Calculated properties

normal spinel Al$_2$MgO$_4$ | r2SCAN-L (remark: doubtful: the k-mesh, or the interpolation on it, may be too coarse) | onset of strong absorption (10 per μm): 6.146 eV